Computed values

Q: What does HSE06 on r2SCAN geometries give for the recoil ejection of HfCl from the surface of rearranged form of bare monoclinic HfO2(001), then modified (added HCl: 2.8 per nm²) (kick along the outward normal to the group HfCl as a whole, which has 5 Hf-O bonds to the surface and whose Hf lies 2.05 Å below the highest atom, 1.06 nm² cell at 0 K) (remark: not checked against measurements)?
A: The ΔE for removal of neutral HfCl to infinity (all atoms frozen) is 19.63 eV.